Computed values

[r2SCAN] InAl4P2As3 [Cm], (010) surface, 8.0 Å film: surface energy per unit area = 0.84 J/m^2
[r2SCAN+SOC] Hf2 Si1 [P-62m, No. 189]: D(E) averaged from about 0.2 eV below to about 0.2 eV above EF = 0.390 states/eV per atom
[r2SCAN] Y6SiAs2Se3 [C2/m], neutral Se-on-As antisite, 36-atom cell, from the pure elements: energy of formation = -0.39 eV
[PBEsol] Ni5Ge [Cmme]: mean atomic volume = 10.7 Å³/atom
[HSE06] Ba2 Mn1 O6 W1 [I4/mmm, No. 139] (remark: not the ground state; doubtful): calculated maximum bandgap in the neighbourhood of the Fermi energy = 2.199 eV
[PBEsol+DMFT] In3 Se4 [R-3m, No. 166], palladium dopant on an indium site (3-fold site), 1/12 substitution: max. long-lived d moment (PM state) = 0.198 μB, maximum short-time (τ = 0) d-shell moment = 0.929 μB
[r2SCAN] LaMn2Al2C [P4/mmm], neutral La vacancy, 24-atom cell, from the pure elements (remark: doubtful: the cell may not be fully relaxed): energy of formation = 2.66 eV
[HSEsol] K3 Si1 Te3 [C2/m, No. 12]: calculated maximum bandgap in the neighbourhood of the Fermi energy = 2.644 eV, calculated occupied-unoccupied gap = 2.644 eV
[r2SCAN] Mn4NiAuN2 [P-6m2], (11-20) surface, 5.6 Å film (remark: doubtful): surface energy per unit area = 1.49 J/m^2
[SCAN] As1 Ga5 In1 Sb5 [P3m1, No. 156], neutral antimony vacancy (site 5 of 5), simulation box of 36 atoms (remark: doubtful: the moment doesn't fit the electron count, so bands are partly filled on this k-mesh): net spin magnetisation per cell = 0.532 μB, maximum spin magnetic moment on a single atom = 0.051 μB
[r2SCAN] CaLa4Te5 [I4/m]: D(E) averaged from about 0.4 eV below to about 0.4 eV above EF = 0.597 states/eV per atom
[HSE06] Fe1 Ge2 Na1 O6 [C2/c, No. 15] (remark: not the ground state): maximum spin magnetic moment on a single atom = 4.162 μB [experiment: ordered moment = 2.55 μB (monoclinic pyroxene, for Fe, 1.6 K, incommensurate helical model, not yet saturated, neutron powder diffraction)]
[r2SCAN] O3 Sc1 Y1 [R-3, No. 148], (10-11) surface, slab thickness = 13.6 Å: CBM depth below vacuum = 1.18 eV
[PBEsol] Ag2 Al1 F6 Na1 [R-3, No. 148], neutral lithium in an interstitial position, simulation box of 30 atoms: calculated occupied-unoccupied gap = 0.000 eV
[HSE06] Ag1 Au1 In1 [P3m1, No. 156], zinc dopant on an indium site (site 4 of 4), 1/16 substitution: D(E) averaged from about 0.4 eV below to about 0.4 eV above EF = 0.248 states/eV per atom
[r2SCAN] CuPtF6 [P-31c], neutral Cu interstitial, 48-atom cell (remark: doubtful: the cells may differ in a second way, such as a distortion that only some of them made, so their differences needn't come from the stated change): D(E) averaged from about 0.4 eV below to about 0.4 eV above EF = 0.280 states/eV per atom
[TPSS] KNaMg2Bi2 [P4mm], neutral Mg-on-Na antisite, 24-atom cell: calculated occupied-unoccupied gap = 0.000 eV
[PBEsol] Co1 Hf2 Sn1 [P21/m, No. 11], (100) surface, slab thickness = 5.4 Å: D(E) averaged from about 0.2 eV below to about 0.2 eV above EF = 0.856 states/eV per atom
[BLYP] C7 Hf5 Ti2 [P-1, No. 2], zirconium dopant on a hafnium site (site 3 of 3), 1/10 substitution: D(E) averaged from about 0.4 eV below to about 0.4 eV above EF = 0.154 states/eV per atom
[WC] L12 Ni3Ge, (311) surface, slab thickness = 4.3 Å: E_vac − EF = 4.62 eV
[r2SCAN] Cr1 H6 K2 Na1 [Fm-3m, No. 225], (110) surface, slab thickness = 5.7 Å: separation of the film's two opposite outermost atomic planes = 4.817 Å, separation of the closest pair of atoms = 1.696 Å
[r2SCAN] As1 Bi1 La2 O2 Ti1 Zn1 [I212121, No. 24]: mean atomic volume = 20.9 Å³/atom
[HSE06] Ti4SnC2P [P-6m2], W substituting for Ti (site 2 of 2), 1 in 16: D(E) averaged from about 0.4 eV below to about 0.4 eV above EF = 0.267 states/eV per atom
[optB86b-vdW] NiPtSi2 [Pmn21] (remark: doubtful: it includes the strain energy of another functional's geometry): mixing energy relative to NiSi and PtSi in the Pnma structure = 12.94 meV atom⁻¹